Simulation summary

At the r2SCAN meta-GGA level, monoclinic MgCu<sub>2</sub>Au<sub>8</sub> (C2/m) shows a resistivity times mean free path along worst axis of 11.3 ×10⁻¹⁶ Ω m². According to r2SCAN meta-GGA, Y2Ni3PtAs4 (P-4m2) has a resistivity times mean free path along worst axis of 27.6 ×10⁻¹⁶ Ω m². According to r2SCAN meta-GGA, orthorhombic Rh<sub>5</sub>Sb (Cmmm) has a resistivity times mean free path along worst axis of 15.2 ×10⁻¹⁶ Ω m². At the r2SCAN meta-GGA level, hexagonal CaMgIr (P-62m) shows a resistivity times mean free path along worst axis of 23.7 ×10⁻¹⁶ Ω m².